Simulation summary

Calculations on Sr2CoPO6 (Fm-3m, no. 225) with r²SCAN yield an E_form of -2.41 eV per atom.

Calculations on C16H28N2O2Hg (C2, no. 5) with rVV10 yield an E_form of -0.21 eV per atom.